CoCp(CO)2 adsorbed on α-cristobalite SiO2(101) with 4.9 F per nm², coverage 0.61 per nm², intact | r²SCAN+rVV10 (remark: not checked against measurements) | binding energy to the surface (negative if bound) -0.61 eV
CH3OH adsorbed on Mo(110) already carrying 8.9 Cl adatoms per square nanometre, simulation cell of 1.12 nm² in the surface plane | RPBE//rev-vdW-DF2 (remark: the same calculation in rev-vdW-DF2 missed its lab check on clean surfaces) | ΔE_ads (negative for stable adsorption) 0.13 eV
C2H6(ads) on bare β-phase Si3N4(0001), molecularly adsorbed at 0.67 per nm² | HSE06-D3//r²SCAN+rVV10 (remark: not checked against measurements; the surface is metastable, as it has a lower form; at best metastable, as a reacted form is lower in r2SCAN+rVV10) | binding energy to the surface (negative if bound) -0.61 eV
adsorbed SiCl4 on Si-terminated Mo3Si(110) carrying 17.7 pre-adsorbed Mo per nm², simulation cell of 1.35 nm² in the surface plane | r²SCAN+rVV10//rev-vdW-DF2 (remark: the same calculation in rev-vdW-DF2 missed its lab check on clean surfaces; an adsorbed state may be short-lived; it may split as it lands) | ΔE_ads (negative for stable adsorption) -0.89 eV
hexafluorobutadiene adsorbed on bare monoclinic HfO2(001), molecularly adsorbed at 0.95 per nm² | RPBE-D3//r²SCAN+rVV10 (remark: not checked against measurements; the surface is metastable, as it has a lower form; at best metastable, as a reacted form is lower in r2SCAN+rVV10; a bond of the surface opens) | binding energy to the surface (negative if bound) -1.17 eV
ZrBr3 on Al-terminated D0₂₃-ZrAl3(110) | r²SCAN+rVV10//rev-vdW-DF2 (remark: the same calculation in rev-vdW-DF2 missed its lab check) | ΔE_ads (negative for stable adsorption) -3.05 eV | formation energy with Zr(s), HBr(g) and H2(g) as reference states -6.17 eV
WF6 adsorbed on the silicon-terminated (112) face of tetragonal WSi2 already covered with 7.2 hydrogen atoms per square nanometer, simulation cell of 1.24 nm² in the surface plane | r²SCAN+rVV10//rev-vdW-DF2 (remark: the same calculation in rev-vdW-DF2 missed its lab check on clean surfaces; the layer rearranges into a higher form than its reference, and a lower one may exist) | ΔE_ads (negative for stable adsorption) -1.18 eV | E_ads − E_ads(clean surface), positive if weaker 0.25 eV
RuCp2 on bare IrO2(110), molecularly adsorbed at 0.83 per nm² | rev-vdW-DF2 (remark: the same calculation in r2SCAN+rVV10 missed its lab check; partly dissociated, with a bond stretched by over 18%; distant slab atoms move, so it may depend on the cell's size; the thin slab distorts) | binding energy to the surface (negative if bound) -2.74 eV